DFT results

the reaction Rh(acac)(cod)* → Rh(cyclo[CH2CH2CHCHCH2CHCHCH])(acac)* + H* on Rh(211), acac: acetylacetonate, cod: 1,5-cyclooctadiene by rev-vdW-DF2 => C-H bond length in the transition state (breaking bond) 1.47 angstrom, abs(ν_imag) at the TS, rigid slab 771 cm^-1, net QTAIM charge on the adsorbate in the transition state -0.40 e, zero-point energy correction to the forward activation energy -0.19 eV
reaction CH3C(O)CHCCHC* + O* → CH2C(O)CHCCHC* + OH* on the Ru(0001) surface by rev-vdW-DF2 (remark: the barrier may be too low, as DFT didn't follow the whole path) => C-H bond length in the transition state (breaking bond) 1.62 angstrom, transition-state H–O distance for the bond being formed 1.12 angstrom, abs(ν_imag) at the TS, rigid slab 767 cm^-1, net QTAIM charge on the adsorbate in the transition state -1.90 e, zero-point energy correction to the forward activation energy -0.16 eV
surface reaction CHCC_ads → CCC_ads + H_ads on single-crystal Mo(111) by rev-vdW-DF2 => C-H bond length in the transition state (breaking bond) 1.56 angstrom, abs(ν_imag) at the TS, rigid slab 815 cm^-1, net QTAIM charge on the adsorbate in the transition state -2.18 e, zero-point energy correction to the forward activation energy -0.11 eV